Compound	Symmetry	Theory	me* [m0]
SrSnO3 (strontium stannate)	P21/c, no. 14	DFT-r2SCAN	0.36
MgAu2F12	P-4m2, no. 115	r2SCAN+rVV10	1.80
MgVBO4	Cmcm, no. 63	r2SCAN+U	8.20
C15H14N2OS	P-1, no. 2	r2SCAN+rVV10	3.60
WOBr4 (tungsten oxytetrabromide)	I4/m, no. 87	r2SCAN+rVV10	1.20
MgCrF5	Immm, no. 71	r2SCAN+U	1.40
Rb2NbO2F3	Pnma, no. 62	DFT-r2SCAN	1.50
RbBiPo2	R-3m, no. 166	r2SCAN+rVV10	0.10
Sr4N2Cl5	Immm, no. 71	r2SCAN+rVV10	5.90
CoTi(PO4)2	P-1	r2SCAN+U	13.00
KAm2NbO6	C2/m, no. 12	DFT-r2SCAN	9.50
Ag2CdSnSe4	I-42m	r2SCAN+rVV10	0.05